Calculated properties

When N on C's site next to O on C's site in 4H-SiC (P63mc) (on the hexagonal site of C and the hexagonal site of C, net spin 1 μB at charge +2 and 0 μB at charge +1, in a metastable form at charge +1) is calculated with DFT-r2SCAN (remark: the pair isn't bound at some charges; other motions may carry the capture; such barriers missed their lab check, and real ones can be far lower), the Marcus barrier height for electron trapping at the defect with charge +2 is 0.03 eV.